Simulation summary

## H2S adsorbed on bare W(110), coverage 0.88 per nm², intact
RPBE results
remark: at best metastable, as a reacted form is lower in r2SCAN+rVV10
shortest bond from adsorbate S to surface W: 2.47 Å